Calculated properties

When Ru at the Σ7 (321)[-111] symmetric tilt grain boundary in fcc Cu (substituting for Cu 1.1 Å from the boundary plane, one solute atom per 0.96 nm²) is calculated with r²SCAN (remark: this method missed its lab check), the solute binding energy relative to a substitutional site in bulk Cu, negative if bound is 0.13 eV.